substitutional Ge at the Al site 4.4 Å below the Al/Ir-terminated IrAl(110) surface
functional: rev-vdW-DF2
remark: this method missed its lab check on pure metals
substitution energy (Ge taken from solid Ge, Al returned to solid Al): 2.10 eV

Sc_Si defect in the terminating Si plane of the C54 TiSi2(111) surface, indexed with a < b < c
functional: RPBE on rescaled rev-vdW-DF2 geometries
remark: the same calculation in rev-vdW-DF2 missed its lab check on pure metals; the clean surface is partly reconstructed
substitution energy (Sc taken from solid Sc, Si returned to solid Si): 0.19 eV
segregation energy (from the like site 4.4 Å deep, negative if this site is favored): -0.83 eV

Ni in place of one Si atom 0.5 Å below the Si-terminated tetragonal MoSi2(112) surface
functional: BEEF-vdW on rescaled rev-vdW-DF2 geometries
remark: the same calculation in rev-vdW-DF2 missed its lab check on pure metals; metastable, as a structure with a displaced host atom lies lower
substitution energy (Ni taken from ferromagnetic solid Ni, Si returned to solid Si): 0.19 eV
segregation energy (from the like site 4.4 Å deep, negative if this site is favored): -1.56 eV

substitutional O at the Co site 4.3 Å below the Co/Si-terminated CoSi(100) surface, oxygen relaxes away from the ideal site
functional: RPBE on rescaled rev-vdW-DF2 geometries
remark: the same calculation in rev-vdW-DF2 missed its lab check on pure metals; the clean slab may be magnetic
substitution energy (O taken from gaseous H2O minus H2, Co returned to ferromagnetic solid Co): 3.43 eV

As in place of one Al atom 1.1 Å below the Al-terminated Al3Ti(110) surface
functional: r²SCAN+rVV10 on rescaled rev-vdW-DF2 geometries
remark: the same calculation in rev-vdW-DF2 missed its lab check on pure metals
substitution energy (As taken from gaseous AsH3 minus 3/2 H2, Al returned to solid Al): -1.12 eV
segregation energy (from the like site 4.0 Å deep, negative if this site is favored): -0.10 eV

single chlorine solute atom on a substitutional site 4.3 Å below the (111) surface of rhodium
functional: BEEF-vdW on rescaled rev-vdW-DF2 geometries
remark: the same calculation in rev-vdW-DF2 missed its lab check on pure metals
substitution energy (Cl taken from gaseous HCl minus ½ H2, Rh returned to solid Rh): 3.54 eV

Ni_Si defect 4.2 Å beneath the Si-terminated MnP-type RhSi(011) surface, lattice parameters b < a < c
functional: RPBE on rescaled rev-vdW-DF2 geometries
remark: the same calculation in rev-vdW-DF2 missed its lab check on pure metals
substitution energy (Ni taken from ferromagnetic solid Ni, Si returned to solid Si): 2.59 eV

substitutional Ni at a top-layer Si site of the Si-terminated TaSi2(10-12) surface, nickel relaxes away from the ideal site
functional: rev-vdW-DF2
remark: this method missed its lab check on pure metals
substitution energy (Ni taken from ferromagnetic solid Ni, Si returned to solid Si): 1.31 eV
segregation energy (from the like site 4.2 Å deep, negative if this site is favored): 0.30 eV

Cl in place of one Ni atom 0.2 Å below the Al/Ni-terminated NiAl(110) surface, Cl relaxes off the site
functional: RPBE on rescaled rev-vdW-DF2 geometries
remark: the same calculation in rev-vdW-DF2 missed its lab check on pure metals
substitution energy (Cl taken from gaseous HCl minus ½ H2, Ni returned to ferromagnetic solid Ni): 0.10 eV
segregation energy (from the like site 4.2 Å deep, negative if this site is favored): -4.47 eV

single nickel solute atom on a substitutional site 4.6 Å below the (111) surface of platinum
functional: RPBE on rescaled rev-vdW-DF2 geometries
remark: the same calculation in rev-vdW-DF2 missed its lab check on pure metals; magnetic, but relaxed without spin
substitution energy (Ni taken from ferromagnetic solid Ni, Pt returned to solid Pt): -0.25 eV

single silicon solute atom on a substitutional site 1.4 Å below the (100) surface of molybdenum
functional: rev-vdW-DF2
remark: this method missed its lab check on pure metals
substitution energy (Si taken from solid Si, Mo returned to solid Mo): -0.19 eV
segregation energy (from the like site 4.6 Å deep, negative if this site is favored): -0.12 eV

In in place of one Nb atom 0.7 Å below the Si-terminated NbSi2(10-12) surface, In relaxes off the site
functional: rev-vdW-DF2
remark: this method missed its lab check on pure metals
substitution energy (In taken from gaseous InH3 minus 3/2 H2, Nb returned to solid Nb): -0.73 eV
segregation energy (from the like site 4.1 Å deep, negative if this site is favored): -2.80 eV

single phosphorus solute atom on a substitutional site 0.7 Å below the (10-10) surface of ruthenium, phosphorus relaxes away from the ideal site
functional: rev-vdW-DF2
remark: this method missed its lab check on pure metals
substitution energy (P taken from gaseous PH3 minus 3/2 H2, Ru returned to solid Ru): -1.55 eV
segregation energy (from the like site 4.6 Å deep, negative if this site is favored): -1.84 eV

single iridium solute atom on a substitutional site 2.1 Å below the (111) surface of copper
functional: r²SCAN+rVV10 on rescaled rev-vdW-DF2 geometries
remark: the same calculation in rev-vdW-DF2 missed its lab check on pure metals
substitution energy (Ir taken from solid Ir, Cu returned to solid Cu): 0.40 eV
segregation energy (from the like site 4.1 Å deep, negative if this site is favored): 0.23 eV

CsCl-type RuSi(110) slab with one Pt-for-Si substitution 2.1 Å below its Ru/Si-terminated surface
functional: BEEF-vdW on rescaled rev-vdW-DF2 geometries
remark: the same calculation in rev-vdW-DF2 missed its lab check on pure metals
substitution energy (Pt taken from solid Pt, Si returned to solid Si): 2.32 eV
segregation energy (from the like site 4.2 Å deep, negative if this site is favored): -0.24 eV

single Sc-for-Si substitution in the terminating Ni/Si plane of NiSi(111), lattice parameters b < a < c
functional: r²SCAN+rVV10 on rescaled rev-vdW-DF2 geometries
remark: the same calculation in rev-vdW-DF2 missed its lab check on pure metals
substitution energy (Sc taken from solid Sc, Si returned to solid Si): -1.10 eV
segregation energy (from the like site 4.9 Å deep, negative if this site is favored): -1.20 eV

one I atom in Nb(110) (substitutional site, top surface layer), iodine relaxes away from the ideal site
functional: RPBE on rescaled rev-vdW-DF2 geometries
remark: the same calculation in rev-vdW-DF2 missed its lab check on pure metals
substitution energy (I taken from gaseous HI minus ½ H2, Nb returned to solid Nb): -1.27 eV
segregation energy (from the like site 4.6 Å deep, negative if this site is favored): -2.92 eV

single tantalum solute atom on a substitutional site 3.8 Å below the (100) surface of iridium
functional: RPBE on rescaled rev-vdW-DF2 geometries
remark: the same calculation in rev-vdW-DF2 missed its lab check on pure metals; the real surface reconstructs, unlike this one
substitution energy (Ta taken from solid Ta, Ir returned to solid Ir): -1.89 eV

one W atom filling a single Si vacancy 0.4 Å beneath the Sc-terminated (010) facet of ScSi, axes c < a < b
functional: RPBE on rescaled rev-vdW-DF2 geometries
remark: the same calculation in rev-vdW-DF2 missed its lab check on pure metals
substitution energy (W taken from solid W, Si returned to solid Si): 3.49 eV

single gallium solute atom on a substitutional site 1.9 Å below the (100) surface of palladium
functional: BEEF-vdW on rescaled rev-vdW-DF2 geometries
remark: the same calculation in rev-vdW-DF2 missed its lab check on pure metals
substitution energy (Ga taken from gaseous GaH3 minus 3/2 H2, Pd returned to solid Pd): -3.48 eV
segregation energy (from the like site 3.9 Å deep, negative if this site is favored): -0.05 eV

substitutional Ti at the W site 3.1 Å below the Si-terminated (112) surface of tetragonal WSi2
functional: BEEF-vdW on rescaled rev-vdW-DF2 geometries
remark: the same calculation in rev-vdW-DF2 missed its lab check on pure metals
substitution energy (Ti taken from solid Ti, W returned to solid W): -0.28 eV
segregation energy (from the like site 5.1 Å deep, negative if this site is favored): 0.00 eV

one Ti atom filling a single Pt vacancy 1.0 Å beneath the Si-terminated (011) facet of PtSi, lattice parameters b < a < c
functional: r²SCAN+rVV10 on rescaled rev-vdW-DF2 geometries
remark: the same calculation in rev-vdW-DF2 missed its lab check on pure metals
substitution energy (Ti taken from solid Ti, Pt returned to solid Pt): 0.58 eV
segregation energy (from the like site 4.0 Å deep, negative if this site is favored): 0.26 eV

one S atom filling a single Mo vacancy 0.6 Å beneath the Si-terminated (110) facet of Mo3Si, sulfur relaxes away from the ideal site
functional: BEEF-vdW on rescaled rev-vdW-DF2 geometries
remark: the same calculation in rev-vdW-DF2 missed its lab check on pure metals; metastable, as the impurity lies lower away from the site
substitution energy (S taken from gaseous H2S minus H2, Mo returned to solid Mo): 1.05 eV
segregation energy (from the like site 4.1 Å deep, negative if this site is favored): -0.84 eV

Hf-substituted CoSi2(111) (Si-terminated, one Si → Hf, site depth 1.5 Å)
functional: r²SCAN+rVV10 on rescaled rev-vdW-DF2 geometries
remark: the same calculation in rev-vdW-DF2 missed its lab check on pure metals; the thin clean slab is slightly more stable with its upper planes slid
substitution energy (Hf taken from solid Hf, Si returned to solid Si): 0.47 eV
segregation energy (from the like site 6.1 Å deep, negative if this site is favored): -0.12 eV

Hg substituting for Pd in amorphous Pd78Cu6Si16, average over sites
functional: PBEsol on r²SCAN geometries
remark: not checked against measurements; a learned potential made the glass
substitution energy (against bulk Hg and bulk Pd): 0.40 eV

one Pt atom in W(110) (substitutional site, top surface layer)
functional: BEEF-vdW on rescaled rev-vdW-DF2 geometries
remark: the same calculation in rev-vdW-DF2 missed its lab check on pure metals
substitution energy (Pt taken from solid Pt, W returned to solid W): -0.83 eV
segregation energy (from the like site 4.4 Å deep, negative if this site is favored): -1.78 eV

Sn on Ta's site in amorphous Ta4N5, mean over sites
functional: RPBE on r²SCAN geometries
remark: not checked against measurements; a learned potential made the glass
substitution energy (against bulk Sn and bulk Ta): 3.22 eV

Mg-substituted RhAl(110) (one Al replaced in the terminating Al/Rh plane)
functional: rev-vdW-DF2
remark: this method missed its lab check on pure metals
substitution energy (Mg taken from solid Mg, Al returned to solid Al): 0.48 eV
segregation energy (from the like site 4.3 Å deep, negative if this site is favored): -0.29 eV

Sb-substituted IrSi(011) (Si-terminated, one Si → Sb, site depth 4.5 Å), lattice parameters b < a < c
functional: BEEF-vdW on rescaled rev-vdW-DF2 geometries
remark: the same calculation in rev-vdW-DF2 missed its lab check on pure metals; a whole plane shifted sideways, so it may depend on the slab's size
substitution energy (Sb taken from gaseous SbH3 minus 3/2 H2, Si returned to solid Si): 0.14 eV

C_Ta in ε-TaN(10-11) (N termination, site depth 0.9 Å), carbon relaxes away from the ideal site
functional: BEEF-vdW on rescaled rev-vdW-DF2 geometries
remark: the same calculation in rev-vdW-DF2 missed its lab check on pure metals; a host atom moved far off its site
substitution energy (C taken from gaseous CH4 minus 2 H2, Ta returned to solid Ta): 3.93 eV
segregation energy (from the like site 3.3 Å deep, negative if this site is favored): -2.48 eV

one B atom in Al(111) (substitutional site, top surface layer), boron relaxes away from the ideal site
functional: rev-vdW-DF2
remark: this method missed its lab check on pure metals
substitution energy (B taken from gaseous BH3 minus 3/2 H2, Al returned to solid Al): 0.46 eV
segregation energy (from the like site 4.7 Å deep, negative if this site is favored): -0.21 eV

single Cu-for-Ru substitution in the terminating Al/Ru plane of RuAl(110)
functional: RPBE on rescaled rev-vdW-DF2 geometries
remark: the same calculation in rev-vdW-DF2 missed its lab check on pure metals
substitution energy (Cu taken from solid Cu, Ru returned to solid Ru): -0.33 eV
segregation energy (from the like site 4.2 Å deep, negative if this site is favored): -0.66 eV